formula  space group  theory  calculated bandgap energy [eV]
KCaP (potassium calcium phosphide)  F-43m  r2SCAN  1.94